{"formula": "P in place of one Ni atom 2.0 Å below the ferromagnetic Ni(111) surface", "xc": "rev-vdW-DF2", "remark": "this method missed its lab check on pure metals", "ΔE for host + PH3(g) → host with P replacing one Ni + 3/2 H2(g) + Ni(s, ferromagnetic) [eV]": -1.26, "segregation energy relative to the equivalent site 4.0 Å below the surface (negative if this site is favored) [eV]": 0.01}
{"formula": "InGaZnO4 (amorphous, low density, 4.75 g/cm³)", "case": "O atom (neighbours Ga at 1.81 Å (which has 4 O), Ga at 1.85 Å (4 O), Zn at 1.96 Å (4 O)), defect-free, quenched sample 5", "xc": "DFT-r2SCAN", "remark": "not checked against measurements; a learned potential made the glass", "O 1s binding energy shift without final-state effects, relative to the O average in the defect-free film [eV]": 0.15}
{"formula": "4H-carborundum", "case": "rhodium interstitial defect, net spin 0 μB at charge +3 and 1 μB at charge +2", "xc": "DFT-HSE06", "configuration coordinate displacement ΔQ for the +3/+2 transition [amu^½ Å]": 0.95, "largest atomic displacement between the +3 and +2 charge states [Å]": 0.10}
{"formula": "Ba interstitial in a-Al2O3", "case": "charge +2, mean over cells", "xc": "HSE06 on r²SCAN geometries", "remark": "not checked against measurements; a learned potential made the glass; a lower path may be missing", "ΔE‡ for 10 Å migration from the lowest-energy site [eV]": 5.41}
{"formula": "hcp cobalt metal", "sg": "No. 194", "case": "substitutional lithium atom", "xc": "RPBE", "remark": "this method missed its lab check", "defect relaxation volume [Å3]": 0.5, "strain derivative of the formation energy under tensile biaxial strain in the (001) plane [meV/%]": 0, "formation energy change per unit tensile strain under [100] uniaxial stress [meV/%]": 0}
{"formula": "the aqueous equilibrium [Sn(OH)6]²⁻ + H3PO4 ⇌ [Sn(HPO4)(OH)4(H2O)]²⁻ + H2O", "case": "ligand, in any protonation state: phosphate", "xc": "r²SCAN-D4/SMD//B3LYP-D4 with no outer waters", "remark": "not checked against measurements, and ωB97M-V/SMD's mean absolute error on binding constants is 8.1 log units", "logarithmic equilibrium constant log K at 25 °C": 18.4}
{"formula": "Σ33 (118)/[1-10] symmetric tilt boundary of bcc-Ta", "xc": "DFT-PBEsol", "remark": "the same calculation in r2SCAN missed its lab check", "grain boundary energy per unit area [J m-2]": 1.278}
{"formula": "iridium", "sg": "No. 225", "case": "substitutional ruthenium atom", "xc": "r²SCAN + defect scattering theory", "remark": "spin-orbit coupling would change it", "dilute-limit defect resistivity per at.% [μΩ cm per at.%]": 0.152}
{"formula": "gas-phase ion-pair formation e⁻ + CuCp → Cu⁺ + Cp⁻ + e⁻", "xc": "PBE0-D3(BJ)//ωB97X-D3(BJ)", "remark": "not checked against measurements", "minimum energy thermochemically required for the reaction at 0 K [eV]": 8.40}
{"formula": "the reaction CH3CH2CH3* → CH3CH2CH2* + H* on Ru(0001)", "xc": "harmonic transition-state theory on RPBE//rev-vdW-DF2", "log10 of the site-normalized backward rate constant in s⁻¹ at unit coverages, 300 °C": 7.3, "log10 of the reactive sticking coefficient at 300 °C": -12.7}
{"formula": "unsupported 6-cation-layer HfO2 (100) slab cleaved from the antipolar Pbca phase", "case": "indexed on a 10.0 × 5.2 × 5.0 Å cell, with 1 × (O added as a peroxide) on each face per 26 Å² cell", "xc": "r²SCAN+rVV10", "remark": "not checked against measurements", "mean cation Bader charge QB in cation layer 1 from the surface, averaged over the upper and lower faces [e]": 2.62, "mean cation Bader charge QB in cation layer 2 from the surface, averaged over the upper and lower faces [e]": 2.66, "mean cation Bader charge QB in cation layer 3 from the surface, averaged over the upper and lower faces [e]": 2.66}
{"formula": "rock-salt ZrC", "sg": "Fm-3m", "case": "r2SCAN structure", "xc": "r²SCAN + Boltzmann transport with a constant mean free path", "remark": "this method missed its lab check; the mean Hall coefficient's sign depends on the scattering that is assumed", "ordinary Hall effect (OHE) coefficient at 295 K (weak field, negative for electrons) [×10⁻¹⁰ m³/C]": -6.96}